Task: estimate the r2SCAN+U result for K2MnTeO6 [P-6m2].
Answer: V/N 13 Å³ per atom

Q: What does r2SCAN+U give for monoclinic CuMnF4 [Pc, no. 7]?
A: The V/N is 12 Å³ per atom.

Task: estimate the r2SCANh result for RbLaAlF7 [P21].
Answer: V/N 15 Å³ per atom

Q: What does DFT (r2SCAN) give for orthorhombic Bi2GeO5 [Cmc21, no. 36]?
A: The density ρ is 8.09 g cm⁻³, the formation energy ΔEcp relative to the most competing phases is 8 meV per atom and the cohesive energy of the solid is 4.36 eV atom⁻¹.